Computed values

Compound; Symmetry; Case; Theory; Remark; Unstable stacking fault energy γ_usf with relaxation only normal to the slip plane [mJ/m²]
orthorhombic hafnium disilicide; Cmcm; slip by [100] on (010), slip cut through an interlayer gap of 1.55 Å, lattice constants b > a > c; RPBE on r²SCAN geometries; not checked against measurements; 1683